compound; case; functional; remark; result
amorphous multicomponent oxide with In, Ga and Zn cations in a mole ratio of 1:2:1; "O atom (bonded to 1 In, 1 Ga and 1 Zn; 2.76 Å from the defect) at interstitial H (charge -1; as H on metal; nearest metals Zn at 1.6 Å, Ga at 1.9 Å, Ga at 3.0 Å, Ga at 3.1 Å and Ga at 3.2 Å)"; LAK on r2SCAN geometries; "such values missed their lab check; a learned potential made the glass; usually not the lowest form at this charge"; ¹⁷O quadrupole coupling constant (C_Q) 5.05 MHz
a-In-Zn-O (cation ratio In:Zn = 2:1); O atom (bonded to 4 In at 2.07 to 2.29 Å), defect-free, quenched sample 3; r2SCAN with semicore states; "such values missed their lab check; a learned potential made the glass"; ¹⁷O quadrupole coupling constant (C_Q) -2.44 MHz
amorphous multicomponent oxide with In, Ga and Zn cations in a mole ratio of 2:3:1; "O atom (bonded to 1 Ga and 3 Zn; 3.33 Å from the defect) at an O vacancy with one H 2.5 Å away (charge -1; as H on metal; the missing O was bonded to 2 Ga and 1 Zn; the metals nearest to the vacant site are Ga at 1.4 Å, Zn at 1.6 Å, Ga at 2.9 Å, Ga at 3.4 Å and Zn at 3.4 Å)"; r²SCAN; "such values missed their lab check; a learned potential made the glass; metals trap two of the electrons, and in HSE06 such forms are almost never as stable as charge +1"; "¹⁷O quadrupole coupling constant (C_Q) 2.30 MHz; asymmetry parameter η of the electric field gradient tensor 0.58"
amorphous In-Ga-Zn oxide (In:Ga:Zn = 1:3:6); "O atom (bonded to 1 Ga and 3 Zn; 3.12 Å from the defect) at an O vacancy (charge 0; the missing O was bonded to 1 In, 1 Ga and 2 Zn; nearest metals Zn at 1.6 Å, Zn at 1.7 Å, In at 2.2 Å, Ga at 2.4 Å and Zn at 2.8 Å)"; r²SCAN; "such values missed their lab check; a learned potential made the glass"; "¹⁷O quadrupole coupling constant (C_Q) -3.22 MHz; asymmetry parameter η of the electric field gradient tensor 0.52"